crystal, space group, case, experiment, theory, result
Sr2TaMoO6, I4/m, -, -, DFT (r2SCAN), D_calc 6.99 g cm⁻³; energy above the convex hull of competing phases 9 meV atom⁻¹; cohesion energy 6.40 eV atom⁻¹
Ta12O11, P4/mmm, -, -, DFT (r2SCAN), D_calc 13.20 g cm⁻³; energy above the convex hull of competing phases 82 meV atom⁻¹; cohesion energy 7.52 eV atom⁻¹; total DOS at the Fermi energy 0.29 per eV per atom
BaIn2Sb2, R-3m, -, -, r²SCAN+rVV10, D_calc 5.74 g cm⁻³; energy above the convex hull of competing phases -20 meV atom⁻¹; cohesion energy 3.28 eV atom⁻¹; total DOS at the Fermi energy 0.00 per eV per atom
La2ScN3, Pnma, -, -, DFT (r2SCAN), D_calc 6.31 g cm⁻³; energy above the convex hull of competing phases 85 meV atom⁻¹; cohesion energy 6.04 eV atom⁻¹
BiAlO3, P212121, no spin, "BiAlO3 (perovskite, R3c): density = 8.201 g/cm³ (from unit-cell volume)", DFT (r2SCAN), D_calc 6.39 g cm⁻³; cohesion energy 5.13 eV atom⁻¹
TlAgF4, R-3m, -, -, DFT (r2SCAN), D_calc 7.47 g cm⁻³; energy above the convex hull of competing phases 6 meV atom⁻¹; cohesion energy 3.15 eV atom⁻¹
Sc4Se5, C2/m, -, -, r²SCAN+rVV10, D_calc 4.74 g cm⁻³; energy above the convex hull of competing phases 26 meV atom⁻¹; cohesion energy 5.32 eV atom⁻¹; total DOS at the Fermi energy 0.34 per eV per atom
Ag2PtMoTe6, P3m1, -, -, r²SCAN+rVV10, D_calc 7.91 g cm⁻³; energy above the convex hull of competing phases 144 meV atom⁻¹; cohesion energy 3.45 eV atom⁻¹; total DOS at the Fermi energy 0.40 per eV per atom
zinc aluminum selenide, Cmcm, -, "ZnAl2Se4 (chalcopyrite type, I-4): density = 4.37 g/cm³", DFT (r2SCAN), D_calc 5.16 g cm⁻³; energy above the convex hull of competing phases 278 meV atom⁻¹; cohesion energy 3.39 eV atom⁻¹
cuprous chromite, R-3m, -, -, r²SCAN+U, D_calc 5.60 g cm⁻³; energy above the convex hull of competing phases -59 meV atom⁻¹
triclinic tungsten trioxide, -, -, "density = 7.16 g/cm³ (triclinic), cohesive energy = 6.3084 eV per atom (triclinic, 0 K)", DFT (r2SCAN), D_calc 7.19 g cm⁻³; energy above the convex hull of competing phases -49 meV atom⁻¹; cohesion energy 6.44 eV atom⁻¹
Ag12Au4Te7Se, R3, -, -, DFT (r2SCAN), D_calc 8.98 g cm⁻³; energy above the convex hull of competing phases 2 meV atom⁻¹; cohesion energy 2.87 eV atom⁻¹